Calculated properties

## monoclinic As1 Cs1 Eu1 Te3 (space group P2₁/c, no. 14)
r²SCAN+rVV10 results
formation energy per atom: -1.00 eV atom⁻¹